DFT results

optB88-vdW on rev-vdW-DF2 geometries gives an ordered monolayer of the silanetriol C18H40O3Si (O-H* + R-Si(OH)3 → O-Si(OH)2R* + H2O, R = octadecyl) on 4H-SiC(0001), with one OH on each top Si atom (4.07 molecules per nm², 1 per cell) (remark: this kind of calculation missed its lab check; on the hexagonally stacked one of this polytype's two terraces; such changes were mostly too negative; the silanes aren't cross-linked) a change in work function on coating (the step in the vacuum level, with no band bending) of 0.77 eV.

DFT (PBEsol) gives Ce-alloyed polar Pca2₁ ZrO$_2$ with Ce on 25% of cation sites (stress-free, one quasi-random Zr24Ce8O64 cell, single domain, axis 1 the long one and 3 along the polarization as counted from fluorite) (remark: not checked against measurements; the polar phase is strongly distorted) a piezoelectric constant e31 of 2.11 C/m², a piezoelectric constant e32 of 0.23 C/m², a piezoelectric constant e15 of 0.22 C/m² and a piezoelectric constant e24 of 1.01 C/m².

r2SCAN on r2SCAN+rVV10 geometries gives a C atom (in C10H10Co2O4; bonded to O and Co, and to Rh of the surface) of reacted dicobalt hexacarbonyl tert-butylacetylene (split into C10H10Co2O4 (on Rh) and 2 × CO (on Rh)) on clean (111) surface of rhodium (coverage 1.01 per nm²) (remark: other products may be lower) a Bader charge of C (ground state) of 0.86 e, a Bader charge of C (with the core hole, counting its charge) of 0.19 e and an adsorbate's gain of Bader electrons with the core hole (which overstates the charge transfer) of 1.04.

ωB97M-V/C-PCM//B3LYP-D4 with no outer waters gives the displacement of 2 H$_2$O from aqueous [La(H$_2$O)$_9$]³⁺ by one SO$_4$²⁻ ion to form [La(SO$_4$)(H$_2$O)$_7$]⁺ (ligand, in any protonation state: sulfate) (remark: the same calculation in ωB97M-V/SMD missed its lab check) a log10 of the binding constant at 25 °C of 19.4.

scalar-relativistic LDA gives an isolated pair of neutral Sc and Lu atoms (lowest electronic state found, relative to the separate atoms) (remark: not checked against measurements) an interaction energy (1.3 Å apart) of 32.86 eV, an interaction energy (1.4 Å apart) of 20.71 eV, an interaction energy (1.5 Å apart) of 12.83 eV, an interaction energy (1.6 Å apart) of 7.731 eV, an interaction energy (1.8 Å apart) of 1.907 eV and an interaction energy (2 Å apart) of -0.328 eV.

scalar-relativistic r2SCAN gives an isolated pair of neutral H and Sb atoms (lowest electronic state found) a highest occupied orbital energy (1.2 Å apart) of -5.83 eV, a highest occupied orbital energy (1.3 Å apart) of -5.79 eV and a highest occupied orbital energy (1.4 Å apart) of -5.77 eV.

scalar-relativistic Hartree-Fock predicts that a free pair of neutral oxygen and neon atoms (lowest electronic state found, relative to the separate atoms) (remark: not checked against measurements) has an interaction energy (0.3 Å apart) of 864.0 eV, an interaction energy (0.35 Å apart) of 601.6 eV, an interaction energy (0.4 Å apart) of 424.2 eV, an interaction energy (0.45 Å apart) of 303.0 eV, an interaction energy (0.5 Å apart) of 219.8 eV and an interaction energy (0.6 Å apart) of 119.1 eV.

HSE06 ΔSCF on r2SCAN+rVV10 geometries gives a surface Al atom (bonded to 5 O; 2.0 Å below the adsorbate-free surface's top heavy atom) beside reacted Ta(NMe2)5 (turned into C10H31N5Ta (with H from the slab, on O)) on amorphous Al2O3 with 7.2 OH per nm² (coverage 0.45 per nm²) (remark: its lab check passed, but had no case like this; one small patch, and a learned potential made the glass; the surface is metastable, as it has a lower form; other products may be lower) a core-level Al 2p3/2 binding-energy shift (relative to the substrate's own line) of 0.40 eV.

r2SCAN meta-GGA gives a surface Zr vacancy on Si/Zr-terminated ZrSi(111) (CrB structure) (ideal cut, lowest-energy termination) (remark: not checked against measurements; the path runs obliquely to this direction) a Vineyard attempt frequency (along [1-10]) of 9.6 THz and a magnitude of the saddle's imaginary frequency (along [1-10]) of 2.5 THz.

PBE0-D3(BJ)//ωB97X-D3(BJ) predicts that the gas-phase ion-pair formation e⁻ + AlF3(PMe3) → AlF2(PMe3)⁺ + F⁻ + e⁻ (remark: not checked against measurements) has a thermochemical threshold energy at 0 K of 9.24 eV.

HSE06 on r2SCAN geometries gives a Ga atom (bonded to 4 O; 1.77 Å from the defect) at an O vacancy (charge +2; the missing O was bonded to 2 In and 1 Ga; nearest metals Ga at 1.8 Å, In at 2.5 Å, In at 2.6 Å, In at 2.9 Å and In at 3.4 Å) in amorphous In-Ga mixed oxide with a molar In-to-Ga ratio of 2:1 (remark: such values missed their lab check; a learned potential made the glass; includes a lasting rearrangement of the glass) a quadrupole coupling C_Q of ⁷¹Ga of 23.4 MHz.

DFT-LDA predicts that cubic zinc-blende GaN with 41.7% of the cations substituted by Gd (stress-free, one quasi-random Ga28Gd20N48 cell) (remark: not checked against measurements) has an energy relative to the wurtzite phase of 67.3 meV per formula unit.

HSE06 hybrid DFT predicts that the $\mathrm{O_{i}}$ defect in wurtzite aluminum nitride (charge -1, spin 1/2, about Cs symmetry, nucleus: Al with 4 N at 1.84 to 1.89 Å, 3.68 Å from the atom with the most spin, mean of 2 alike) (remark: this charge is never the stable one; the isotropic part lacks core polarization) has an isotropic ²⁷Al hyperfine coupling a of 1.46 MHz and an axial ²⁷Al hyperfine coupling b (A∥ = a + 2b) of 1.04 MHz.

PBE0-D3(BJ)//ωB97X-D3(BJ) predicts that the reaction TaH$_2$F(g) → TaH$_2$(g) + F(g) (remark: not checked against measurements; a ground state's spin is unsure) has a bond dissociation energy at 0 K of 6.73 eV.

HSE06 hybrid DFT predicts that the H2O/2OH defect from one additional water molecule in amorphous In-Ga-Zn-O (cation composition 10:1:1) (at a site beside a void where it rests at charge 0 as two hydroxyls, with O bonded to In at 2.26 Å, In at 2.32 Å, In at 2.33 Å, and O bonded to In at 2.15 Å, In at 2.18 Å, Fermi level at the conduction band minimum, against water vapour) (remark: a learned potential made the glass; not checked against measurements, and a related check on crystals missed; without dispersion; one site in one model) has a formation energy (charge 0) of -1.17 eV.

r2SCAN+rVV10 predicts that an unsupported (111) nanosheet comprising 8 cationic layers of m-HfO$_2$ (P21/c) (with 4 × (O replaced by 2 F) on each face per 49 Å² cell) (remark: not checked against measurements) has a change from the bulk in the spacing between cation layers 1 and 2 (counted from the surface, mean of both faces) of 2.8 %, a change from the bulk in the spacing between cation layers 2 and 3 (counted from the surface, mean of both faces) of 0.0 %, a change from the bulk in the spacing between cation layers 3 and 4 (counted from the surface, mean of both faces) of 0.0 % and a change from the bulk in the spacing between cation layers 4 and 5 (counted from the surface, mean of both faces) of 0.0 %.

rev-vdW-DF2 gives atomic F adsorbed on Si-terminated C49-TiSi2(021) (axes a < c < b) a zero-point energy change on adsorption of 0.05 eV, a net Bader charge on the adsorbate of -0.86 e, a work function change on adsorption (one adsorbate per 1.36 nm²) of -0.02 eV and a highest harmonic wavenumber of the adsorbate of 489 cm-1.

B3LYP-D4/C-PCM gives the transition state in the aqueous cleavage of the Ta-O bond of TaO(OH)2-OTaO(OH)2 (a cluster model of Ta2O5) by acid hydrolysis with H3O⁺ (3 further explicit waters, etchant at 1 mol/L, hydrolysis; at this point: Ta-O breaks) a Ta-O distance (bond to the leaving group) of 3.347 Å and a magnitude of the imaginary frequency of 96 cm-1.

rev-vdW-DF2 gives the reaction cyclo[C(CH2CH3)CH2CH2CH2CH2]* → cyclo[C(CH2CH3)CH2CH2CH2CH]* + H* on Ir(211) (remark: not checked against measurements) a reaction energy (each species adsorbed separately) of -1.03 eV.

B2GP-PLYP-D3(BJ)//ωB97X-D3(BJ) predicts that gaseous PdBr (name: palladium monobromide) (remark: not checked against measurements; includes a large, rough spin-orbit shift) has a vertical ionization energy of 9.32 eV and an adiabatic ionization energy of 9.32 eV.

B3LYP-D4/C-PCM gives the second intermediate in the aqueous cleavage of the Si-Ge bond of SiH2(GeH3)-GeH3 (a cluster model of SiGe) by F⁻ (3 further explicit waters, etchant at 1 mol/L, associative path; at this point: with the bond broken and a new group on the center) a Si-Ge distance (bond to the leaving group) of 3.613 Å, a Si-F distance (new bond) of 1.680 Å and an angle between the new bond and the bond to the leaving group of 166 degrees.

r2SCAN on HSE06 geometries predicts that the $\mathrm{N_{O}}$–$\mathrm{N_{O}}$ center in α-quartz silica (charge -1, spin 1/2, about C1 symmetry, nucleus: N with 2 Si at 1.63 to 1.64 Å, part of the defect, 2.68 Å from the atom with the most spin) (remark: HSE06, which gave the structure, may spread the hole too far; in a test radical the isotropic part was over 25% off the all-electron value) has an isotropic ¹⁴N hyperfine coupling a of 17.3 MHz and an axial ¹⁴N hyperfine coupling b (A∥ = a + 2b) of 18.6 MHz.

HSE06 (partly with r2SCAN force constants) + T-matrix and Boltzmann transport predicts that the $\mathrm{Ge_{Mg}}$ defect in rocksalt magnesium oxide (charge +2, no free-carrier scattering, 1e20 defects/cm³) (remark: the same calculation in r2SCAN missed its lab check on dopants that give free carriers) has a mean phonon-defect scattering rate from the mass change alone (2 THz) of 0.46 ns⁻¹, a mean phonon-defect scattering rate from the mass change alone (3 THz) of 3.6 ns⁻¹, a mean phonon-defect scattering rate from the mass change alone (4 THz) of 24 ns⁻¹, a mean phonon-defect scattering rate from the mass change alone (6 THz) of 160 ns⁻¹, a mean phonon-defect scattering rate from the mass change alone (8 THz) of 34 ns⁻¹ and a mean phonon-defect scattering rate from the mass change alone (12 THz) of 19 ns⁻¹.

PBEsol on r2SCAN+rVV10 geometries predicts that a missing O atom at the 180° domain boundary on (21$\bar{3}$0) in wurtzite-phase ZnO (an IDB* with a kink every 2½ cells, whose step moves those kinks, charge +2, one defect per 89 Å² of wall) (remark: not checked against measurements) has a barrier for the same area of wall without the defect of 0.482 eV.

r2SCAN meta-GGA predicts that the $\mathrm{Ge_{Ti}}$ defect in PZT 50/50 [R3m] (remark: this charge state isn't settled) has a distance from the Ge atom to its nearest neighbour, O (charge -2) of 2.06 Å and a displacement of the Ge atom from the lattice site (charge -2) of 0.09 Å.

PBE0-D3(BJ)//ωB97X-D3(BJ) predicts that the gas-phase dissociative ionization e⁻ + PhOMe → C7H7O⁺ (SMILES [CH2]Oc1ccccc1) + H + 2 e⁻ (parent molecule: anisole) has a thermochemical threshold energy at 0 K of 10.95 eV.

r2SCAN+rVV10//rev-vdW-DF2 gives the reaction AlH(CH3)2* → Al(CH3)2* + H* on Al-terminated θ-CuAl2(001) precovered with 2.2 acac per nm² (1.83 nm² cell, acac: acetylacetonate) (remark: the same calculation in rev-vdW-DF2 missed its lab check on clean surfaces' barriers; the surface itself rearranges; the layer rearranges into a lower form than its reference; the layer has a lower arrangement that the search missed; counts from the reactant's rearranged layer) an activation barrier from the adsorbed reactant of 0.45 eV.

PBEsol + a wind-force scattering model gives the hop of a host Al atom into an adjacent Al vacancy in IrAl [Pm$\bar{3}$m] (2.99 Å jump with fractional vector 1, 0, 0) (remark: the same calculation in r2SCAN missed its lab check; the scattering model may not suit this case; the calculated sign isn't robust; its sign is often wrong in transition metals) an electron-wind coefficient K, the wind's effective charge times the resistivity (negative if pushed along the electron flow) (current along the jump) of 0.000 μΩ cm.

ωB97M-V/C-PCM//B3LYP-D4 predicts that the process HF + Si(OH)$_3$(OGe(OH)$_3$) → SiF(OH)$_3$ + Ge(OH)$_4$ in the aqueous phase (undissociated molecules at 1 mol/L in pure water, no explicit solvent) (remark: checked against only a few measurements) has a Gibbs energy of reaction at 25 °C of -31.8 kJ/mol.

r2SCAN-D4//ωB97X-D3(BJ) predicts that the dissociative attachment of a free electron to SiHClBr (gas phase, products SiHCl⁻ and Br) (remark: not checked against measurements) has a thermochemical threshold energy at 0 K of 1.65 eV.

r2SCAN+rVV10 predicts that the etch step (*N)2SiF2 + FNO(g) → (*N)SiF3 + *N(NO) (FNO breaking the Si-N back bond; once the site has reacted with 1 HF) on amorphous Si$_3$N$_4$ terminated with 4.3 F atoms and 4.3 NH groups per nm² (at the Si that starts bonded to F at 1.58, F at 1.58, N at 1.72 and N at 1.74 Å, whose 1.72 Å bond breaks, 1.16 nm² cell) (remark: its edge-sharing tetrahedra may be unusually reactive; one patch of a glass that a learned potential made; one site of one small amorphous model; the surface is metastable, as it has a lower form) has a length of the new Si-F bond in the product of 1.58 Å and a length of the new N-N bond in the product of 1.39 Å.

CCSD(T)//ωB97X-D3(BJ) predicts that gaseous NiOF (name: fluorooxonickel) (remark: not checked against measurements; a ground state's spin is unsure) has an adiabatic ionization energy of 11.94 eV.